Calculated properties

- amorphous Al2O3 film with TiN(001) top and bottom electrodes and 5.2 × 10¹⁴ cm⁻² of extra oxygen, Al atom (bonded to 4 O at 1.73 to 1.79 Å; 5.0 Å into the amorphous Al2O3 from the electrode's outer plane) in a stack: r2SCAN ΔSCF (remark: atoms' shifts narrowly missed their lab check; one small model of the interface; the stack has a lower, rebuilt form; the shift's zero is unsure by a few tenths of an eV; the frozen core made Al's shifts 12% off in test molecules) aluminum 2p binding energy minus its average over the amorphous Al2O3 region 3 to 5.5 Å away from the metal 0.61 eV
- amorphous Al2O3 on amorphous InGaZnO4, Al atom (bonded to 6 O at 1.85 to 2.04 Å; 2.5 Å into the amorphous Al2O3 from the interface) in a stack: HSE06 ΔSCF (remark: atoms' shifts narrowly missed their lab check; one small model of the interface; the frozen core made Al's shifts 12% off in test molecules) ΔEB(Al 2p) referenced to the average line position inside the a-Al2O3 layer -0.16 eV